{"compound": "double perovskite ReYBa2O6", "system": "j: 0.1, double counting: following, bands: r2scan, kelvin: 600", "method": "r²SCAN+DMFT at 600 K with J = 0.1 eV", "sensitivity of the electrical resistivity to a factor-of-ten decrease in the assumed scattering rate [%]": 34, "electronic thermal conductivity κe in the paramagnetic state at 600 K from DMFT [W/(m·K)]": 1.5}
{"compound": "MnMoNb4", "space_group": "P4/mmm", "system": "double counting: fixed, bands: r2scan, kelvin: 600", "method": "r²SCAN+DMFT at 600 K with a fixed double counting", "sensitivity of the electrical resistivity to a factor-of-ten decrease in the assumed scattering rate [%]": 87}
{"compound": "TaFe2", "space_group": "P63/mmc", "method": "r²SCAN+DMFT at 600 K with a fixed double counting", "sensitivity of the electrical resistivity to a factor-of-ten decrease in the assumed scattering rate [%]": 46}
{"compound": "AlFeHf", "space_group": "Cmcm", "system": "double counting: fixed, bands: r2scan, kelvin: 600", "method": "r²SCAN+DMFT at 600 K with a fixed double counting", "sensitivity of the electrical resistivity to a factor-of-ten decrease in the assumed scattering rate [%]": 31, "electronic thermal conductivity κe in the paramagnetic state at 600 K from DMFT [W/(m·K)]": 15.1}
{"compound": "GaFe", "space_group": "R-3m", "method": "r²SCAN+DMFT at 600 K with a fixed double counting", "sensitivity of the electrical resistivity to a factor-of-ten decrease in the assumed scattering rate [%]": 0.00, "DMFT-calculated S²/ρ in the PM phase at 600 K [μW/(cm K²)]": 0.2, "κe (DMFT, 600 K) [W/(m·K)]": 7.53}
{"compound": "IrMgO4", "space_group": "P2/c", "system": "double counting: following, bands: r2scan, kelvin: 600", "method": "r²SCAN+DMFT at 600 K", "sensitivity of the electrical resistivity to a factor-of-ten decrease in the assumed scattering rate [%]": 55}
{"compound": "Co2FeMn", "space_group": "P4/mmm", "method": "r²SCAN+DMFT at 600 K with a fixed double counting", "sensitivity of the electrical resistivity to a factor-of-ten decrease in the assumed scattering rate [%]": 7, "DMFT-calculated S²/ρ in the PM phase at 600 K [μW/(cm K²)]": 1.1, "electronic thermal conductivity κe in the paramagnetic state at 600 K from DMFT [W/(m·K)]": 15.4}
{"compound": "AlFe2Nd", "space_group": "Pmma", "method": "r²SCAN+DMFT at 600 K with a fixed double counting", "sensitivity of the electrical resistivity to a factor-of-ten decrease in the assumed scattering rate [%]": 17, "DMFT-calculated S²/ρ in the PM phase at 600 K [μW/(cm K²)]": 0.7, "electronic thermal conductivity κe in the paramagnetic state at 600 K from DMFT [W/(m·K)]": 11.2}